tetragonal Sn2NiFeV2(110) surface (I-42d, no. 122), t_film = 4.1 Å / GGA-PBEsol / largest spin moment on one atom 1.334 μB
rhombohedral UNa2I6 (R-3, no. 148), 2D form, layer count 2 / r2SCAN+SOC / largest spin moment on one atom 2.113 μB / largest orbital moment on one atom, in size 1.005 μB
rhombohedral Ge2MnSe4 (R-3m, no. 166) / HSE06 / largest spin moment on one atom 4.210 μB
tetragonal Ga5Mn2Ti(100) surface (I4/mmm, no. 139), t_film = 5.7 Å / r²SCAN / largest spin moment on one atom 4.142 μB
Cd2SeTe (Pmm2), neutral Cd vacancy (site 1 of 6), 24-atom cell / GGA-PBEsol / largest spin moment on one atom 0.046 μB
Y6IrO12 (R-3) / vdW-DF-cx / largest spin moment on one atom 1.484 μB
monoclinic MnCs2Cl4 (C2/m, no. 12) / GGA-PBEsol / largest spin moment on one atom 4.337 μB; vs experiment: MnCs2Cl4 (α (low-temperature, K2NiF4 type), I4/mmm): ordered moment = 4.9 μB (for Mn, 4.2 K, neutron diffraction)
monoclinic H4MnO2Cl2 (C2/m, no. 12) / GGA-PBEsol (remark: not the ground state) / largest spin moment on one atom 4.456 μB
triclinic U4Si2Ge2O15N (P1, no. 1) / TASK / largest spin moment on one atom 1.923 μB
monoclinic VHfO4(001) surface (P2_1/c, no. 14), t_film = 14.6 Å / r²SCAN / largest spin moment on one atom 1.536 μB
monoclinic PtMnSe4 (C2/m, no. 12), 2D form, layer count 2 / HSE06 (remark: not the ground state) / largest spin moment on one atom 3.703 μB
cubic MoO2(311) surface (Fm-3m, no. 225), t_film = 8.9 Å / HISS / largest spin moment on one atom 1.459 μB